Computed values

| Crystal | Symmetry | System | Theory | Remark | Result |
|---|---|---|---|---|---|
| trigonal NiNbTe | P3m1, #156 | constrained to the NiSbTe lattice | r2SCAN+rVV10 | without LO-TO splitting | highest Γ-point phonon frequency 245 cm⁻¹ |
| trigonal Cs2Sn2PSb | P3m1, #156 | - | SOGGA11 | - | Debye temperature Θ_D from the average sound velocity 147.1 K |
| cubic La7In | Fm-3m, #225 | +3% [110] uniaxial strain | AM05 | - | electronic DOS in a window of about ±0.2 eV centered on the Fermi energy 1.276 states/eV per atom; total energy per atom referenced to zero strain 3.971 meV/atom; axial stress under uniaxial loading (tensile positive) 1.168 GPa |
| monoclinic Na2CaSnSTe3 | Cm, #8 | +2% equibiaxial strain in (100) | PBEsol | doubtful | orientationally averaged electronic relative permittivity ε_r,∞ 5.161; orientationally averaged refractive index in the long-wavelength limit 2.272 |
| cubic Ba3InO | Pm-3m, #221 | - | LDA | without LO-TO splitting | highest Γ-point phonon frequency 169 cm⁻¹ |
| trigonal LuMn2O6 | P-31m, #162 | - | PBEsol | - | C13 125.8 GPa; C33 216.5 GPa; C44 90.69 GPa; maximum local spin moment 2.086 μB; Hill-averaged Poisson ratio 0.309; longitudinal acoustic velocity (polycrystalline average) 6.575 km s⁻¹ |
| tetragonal Pt3Pd | I4/mmm, #139 | - | LDA (VWN) | - | electronic DOS in a window of about ±0.2 eV centered on the Fermi energy 1.849 states/eV per atom; avg. Fermi velocity v_F 3.125 10⁵ m/s |
| rhombohedral Ni3AgAu2In6 | R-3, #148 | +4.5% equibiaxial strain in (0001) | r²SCAN | - | lattice strain perpendicular to the (0001) planes -2.774 % |